DFT results

According to rigid-ion Morse (force field), ordered Mg0.5Zn0.5O (space group P4/nmm, no. 129) (superlattice, 2/2 stacking) has a volume of 9 Å³/atom. According to PET-OMat-S+D3(BJ) (machine-learned potential), BaMg2As2O8 (space group R-3, no. 148) has a shear modulus (Hill average) of 45.10 GPa, a Young's modulus (Hill average) of 110.8 GPa, an elastic constant C11 of 185.3 GPa, an elastic constant C12 of 62.53 GPa, an elastic constant C13 of 39.83 GPa and an elastic constant C33 of 60.29 GPa. According to GGA-PBEsol, ordered ZnSn0.5Ge0.5O3 (space group R3, no. 146) (remark: without LO-TO splitting) has a highest zone-center phonon of 637 cm-1. At the GGA-PBEsol level, MgZn5S3Se3 (space group P3m1, no. 156) shows a hole mass (harmonic mean over directions) of 0.349 m_e, a shear modulus (Hill average) of 27.95 GPa, a Young's modulus (Hill average) of 73.68 GPa, an elastic constant C11 of 112.9 GPa and an elastic constant C12 of 48.34 GPa. According to LDA (VWN), RbICl2 (space group R-3m, no. 166) has an electron effective mass of 0.80 m_e. According to HISS, ordered VS0.5Se0.5Te (space group P3m1, no. 156) has a computed band gap of 0.0 eV. At the HISS level, CaLaAg4 intermetallic (space group Imm2, no. 44) shows a computed band gap of 0.0 eV. According to rev-vdW-DF2, 2H-SnS2 (ε_[1-100] = -3%, uniaxial) has an energy relative to the unstrained cell of 7.602 meV/atom and a uniaxial stress, positive in tension of -3.474 GPa. According to r²SCAN, ordered Mg0.25Zn0.75Te (space group R3m, no. 160) has a formation energy of -0.7 eV/atom. At the HSE level, PbZn3Se4 (lead zinc selenide) (space group P-43m, no. 215) shows a computed smallest direct gap of 2.301 eV. At the rVV10 level, AuGaTe2 (gold gallium telluride) (space group P1, no. 1) ((001) plane strained biaxially by +0.5%) shows an energy relative to the unstrained cell of 0.290 meV/atom and a mean in-plane stress, positive in tension of 0.303 GPa. According to PBEsol+D3(BJ), Sr2CdSb2 (strontium cadmium antimonide) (space group Cmc21, no. 36) has a computed band gap of 0.2 eV.